Computed values

- CdSb2Br2 (R-3m): rev-vdW-DF2 density ρ 5.33 g/cc, energy relative to the most stable decomposition products 48 meV per atom
- Pa3As4 (I-43d): r2SCAN density ρ 10.37 g/cc, energy relative to the most stable decomposition products -39 meV per atom, cohesive energy of the solid 5.56 eV per atom, density of states at the Fermi level 1.31 per eV per atom